DFT results

monolayer hexagonal BN (h-BN), freestanding, one impact of a neutral 25 eV Ne atom, incident along the normal, aimed at a point 0.1 Å from the highest B atom, on a line that passes 0.10 Å from B at the top and 1.38 Å from N at the top, slab at 0 K, at the moment of the greatest force on the projectile
functional: r²SCAN
remark: not checked against measurements; one trajectory, not a mean
potential energy (relative to the slab at rest and the projectile far away): 15.29 eV

pristine Si(100) in the p(2×2) asymmetric-dimer structure, one impact of a neutral 50 eV Xe atom, arriving at 90° to the surface plane, directed at a point 0.1 Å from the highest silicon atom, line of approach 0.10 Å from top Si and 1.82 Å from Si 1.4 Å down from the top, target at 0 K, as the force on the impinging particle reaches its maximum
functional: r²SCAN
remark: not checked against measurements; one trajectory, not a mean
potential energy (relative to the slab at rest and the projectile far away): 8.47 eV

reconstructed β-Si3N4(0001) without any termination, one impact of a neutral 25 eV Ne atom, incident along the normal, aimed at a point 0.1 Å from the highest Si atom, on a line that passes 0.10 Å from Si 0.6 Å below the top and 1.66 Å from N at the top, slab at 0 K, at the moment of the greatest force on the projectile
functional: r²SCAN
remark: not checked against measurements; one trajectory, not a mean
potential energy (relative to the slab at rest and the projectile far away): 16.62 eV

hydroxylated monoclinic HfO2(-111), with 2.3 terminal OH, 2.3 bridging OH and 2.3 H2O per nm², one impact of a neutral 25 eV Ar atom, incident along the normal, aimed at a point 0.1 Å from the highest Hf atom, on a line that passes 1.78 Å from O 1.0 Å below the top and 0.10 Å from Hf 2.1 Å below the top, slab at 0 K, at the moment of the greatest force on the projectile
functional: RPBE on r²SCAN geometries
remark: not checked against measurements; one trajectory, not a mean
potential energy (relative to the slab at rest and the projectile far away): 20.98 eV

WSe2 monolayer, one impact of a neutral 15 eV Ar atom, at normal incidence, lateral offsets 0.51 Å from Se at the top and 1.48 Å from W 1.7 Å down from the top, surface at 0 K, at F_max on the projectile
functional: PBEsol on r²SCAN geometries
remark: not checked against measurements; one trajectory, not a mean
potential energy (relative to the slab at rest and the projectile far away): 9.08 eV

dimerized Si0.5Ge0.5(100) (2×1) with one Cl adsorbed on every dimer atom, one impact of a neutral 50 eV Ar atom, impinging along the normal 0.1 Å from the top atom (Cl), path 0.10 Å from Cl raised 2.0 Å above the top and 0.75 Å from Ge at the top, 0 K substrate, snapshot at maximum force on the projectile
functional: PBEsol on r²SCAN geometries
remark: not checked against measurements; one trajectory, not a mean
potential energy (relative to the slab at rest and the projectile far away): 25.52 eV

bare TiN(100), one impact of a neutral 5 eV F atom, incident along the normal, on a line that passes 1.08 Å from N at the top and 1.12 Å from Ti 0.2 Å below the top, slab at 0 K, at the moment of the greatest force on the projectile
functional: r²SCAN
remark: not checked against measurements; one trajectory, not a mean
potential energy (relative to the slab at rest and the projectile far away): 1.96 eV

restructured form of amorphous Al2O3 with F, one impact of a neutral 25 eV H atom, normal incidence aimed 1.32 Å from F and 1.45 Å from Al, these being 0.7 Å above and 0.5 Å below the top respectively, slab at 0 K, at F_max on the projectile
functional: PBEsol on r²SCAN geometries
remark: not checked against measurements; one trajectory, not a mean; a learned potential made the glass
potential energy (relative to the slab at rest and the projectile far away): 12.24 eV

unterminated amorphous InGaZnO4, one impact of a neutral 35 eV Ar atom, normal incidence, aimed at a point 0.1 Å from the middle of the widest gap between the top atoms, trajectory passing 1.13 Å from O 1.8 Å below the top and 1.83 Å from Zn 2.4 Å below the top, slab at 0 K, at peak force on the projectile
functional: RPBE on r²SCAN geometries
remark: not checked against measurements; one trajectory, not a mean; a learned potential made the glass
potential energy (relative to the slab at rest and the projectile far away): 19.92 eV

half-monolayer O on Mo(110), (2×1) structure with O in threefold-coordinated hollow sites, one impact of a neutral 50 eV Ar atom, along the normal, aimed 0.1 Å from the highest Mo atom, closest distance of the line 1.77 Å to O 1.1 Å above the top and 1.78 Å to O 1.1 Å above the top, with the slab at 0 K, when the force on the projectile is greatest
functional: PBEsol on r²SCAN geometries
remark: not checked against measurements; one trajectory, not a mean
potential energy (relative to the slab at rest and the projectile far away): 33.52 eV